Calculated properties

1. InGaZnO4 in the amorphous phase, Zn atom (bonded to 4 O; 3.08 Å from the defect) at interstitial H (charge +1; as a hydroxyl; nearest metals Ga at 2.3 Å, In at 2.6 Å, Ga at 2.6 Å, Zn at 2.7 Å and Ga at 2.9 Å): HSE06 on r²SCAN geometries (remark: such values missed their lab check; a learned potential made the glass) ⁶⁷Zn NMR quadrupolar coupling parameter C_Q 20.4 MHz